Calculated properties

## LaCr₄Se₈ (R3̄m, #166), absolute temperature 300 K
DFT-r2SCAN results
median free path (heat carriers): 30 nm
median speed (heat carriers): 1.9 km/s
median lifetime (heat carriers): 16 ps